At the harmonic transition-state theory on RPBE//rev-vdW-DF2 level, *SiF4 → *SiF3 + *F over Ir(100) (remark: the reactant is unbound in this method, so this means little) shows a log10 kf(200 °C) in s⁻¹ of -1.0, a log10 kf(300 °C) in s⁻¹ of 1.3 and a log10 kf(400 °C) in s⁻¹ of 2.9.

At the harmonic transition-state theory on RPBE//rev-vdW-DF2 level, the surface reaction CH3CH2I(ads) → CH2CH2I(ads) + H(ads) on Cp-covered Ru(0001) (1.9 Cp nm⁻²) (surface cell area 1.59 nm²) (remark: the saddle is mainly another motion than the bond's breaking; may be too fast, as any rise to the separated fragments isn't counted; a reactant or product has no intact minimum; further bonds break past the saddle) shows a log10 kf(200 °C) in s⁻¹ of 11.3, a log10 kf(300 °C) in s⁻¹ of 11.6 and a log10 kf(400 °C) in s⁻¹ of 11.9.